Simulation summary

hydroxylated α-cristobalite SiO2(101) (single silanols, 4.9 OH/nm²), C atom (in C3H9AlNO; bonded to 3 H and C; one of 2 alike) of the adsorbed product of the step O-AlMe(OiPr)* + NH3 → O-Al(NH2)(OiPr)* + CH4 (earlier: AlMe2(OiPr) monomer binds at O-H and loses Me as CH4), coverage 0.61 × 10¹⁴ cm⁻² | HSE06 ΔSCF on r²SCAN+rVV10 geometries (remark: its lab check passed, but had no case like this; the product may have lower forms) | C 1s binding energy (referenced to the vacuum level of the adsorbate-free surface, calibrated to one measured line): 290.07 eV
clean (-111)-oriented monoclinic HfO2 surface, C atom (in C3H9Si; bonded to 3 H and Si; one of 3 alike) of the adsorbed product of the step SiMe3(NMe2) → SiMe3* + NMe2*, coverage 0.76 × 10¹⁴ cm⁻² | PBEsol ΔSCF on r²SCAN+rVV10 geometries (remark: its lab check passed, but had no case like this; the product may have lower forms) | C 1s binding energy (referenced to the vacuum level of the adsorbate-free surface, calibrated to one measured line): 289.50 eV
bare Cu(111), C atom (bonded to 2 H and C, and to Cu of the surface; one of 2 alike) of intact adsorbed C2H4, coverage 1.14 per nm² | r²SCAN ΔSCF on r²SCAN+rVV10 geometries | EB(C 1s) (EF = 0, calibrated to one experimental line): 284.00 eV
bare Mo(110) surface, C atom (in CH3S; bonded to 3 H and S) of reacted MeSH (split into CH3S (on Mo) and H (on Mo)), coverage 0.89 × 10¹⁴ cm⁻² | RPBE ΔSCF on r²SCAN+rVV10 geometries (remark: its lab check passed, but had no case like this; other products may be lower) | EB(C 1s) (EF = 0, calibrated to one experimental line): 284.89 eV
bare Rh(111) surface, C atom (bonded to H, O and 2 C) of intact adsorbed AlMe2(OiPr), coverage 1.01 × 10¹⁴ cm⁻² | r²SCAN ΔSCF on r²SCAN+rVV10 geometries (remark: its lab check passed, but had no case like this; partly dissociated, with a bond stretched by over 18%; at best metastable, as a reacted form is lower) | EB(C 1s) (EF = 0, calibrated to one experimental line): 285.94 eV
Ru(0001)-(2×2) with 0.25 ML of O in hcp sites, C atom (bonded to 3 H and O) of intact adsorbed MeOH, coverage 0.99 × 10¹⁴ cm⁻² | r²SCAN ΔSCF on r²SCAN+rVV10 geometries | EB(C 1s) (EF = 0, calibrated to one experimental line): 286.34 eV
bare CoSi2(111), ending in a Si-Co-Si trilayer, C atom (in CO; bonded to O, and to Co of the surface) of reacted W(CO)6 (split into C5O5W (on Co and Si) and CO (on Co)), coverage 0.91 per nm² | r²SCAN ΔSCF on r²SCAN+rVV10 geometries (remark: its lab check passed, but had no case like this; other products may be lower) | EB(C 1s) (EF = 0, calibrated to one experimental line): 285.99 eV
Ir(111) slab with a p(2×2) array of O adatoms in threefold fcc positions (¼ monolayer), C atom (bonded to 3 H and C; one of 3 alike) of intact adsorbed dicobalt hexacarbonyl tert-butylacetylene, coverage 0.98 × 10¹⁴ cm⁻² | PBEsol ΔSCF on r²SCAN+rVV10 geometries (remark: its lab check passed, but had no case like this; at best metastable, as a reacted form is lower) | EB(C 1s) (EF = 0, calibrated to one experimental line): 283.89 eV
pristine NiSi(010) in the Pnma setting with b as the smallest lattice parameter, C atom (in C2H5; bonded to 3 H and C) of reacted AlEt3 (split into C4H10Al (on Ni) and C2H5 (on Si)), coverage 0.89 × 10¹⁴ cm⁻² | r²SCAN ΔSCF on r²SCAN+rVV10 geometries (remark: its lab check passed, but had no case like this; the thin slab distorts; the surface is metastable, as it has a lower form; other products may be lower) | EB(C 1s) (EF = 0, calibrated to one experimental line): 284.40 eV
bare W(110) surface, C atom (bonded to H and 2 C, and to W of the surface; C-C 1.43 to 1.46 Å, C-surface W 2.52 Å; one of 3 alike) of intact adsorbed benzene, coverage 0.88 × 10¹⁴ cm⁻² | RPBE ΔSCF on r²SCAN+rVV10 geometries (remark: its lab check passed, but had no case like this) | EB(C 1s) (EF = 0, calibrated to one experimental line): 284.52 eV
Al2O3(0001) (α phase, clean surface), C atom (bonded to H and 2 C; one of 3 alike) of intact adsorbed pyridine, coverage 0.73 × 10¹⁴ cm⁻² | PBEsol ΔSCF on r²SCAN+rVV10 geometries (remark: less sure, as electrons probably drifted into a level that the hole pulls down) | C 1s binding energy (referenced to the vacuum level of the adsorbate-free surface, calibrated to one measured line): 291.36 eV
pristine p(2×2)-reconstructed Si(100) with buckled dimers, C atom (bonded to 3 H and C; one of 4 alike) of intact adsorbed Si(OEt)4, coverage 0.85 × 10¹⁴ cm⁻² | r²SCAN ΔSCF on r²SCAN+rVV10 geometries (remark: its lab check passed, but had no case like this; at best metastable, as a reacted form is lower) | C 1s binding energy (referenced to the vacuum level of the adsorbate-free surface, calibrated to one measured line): 290.19 eV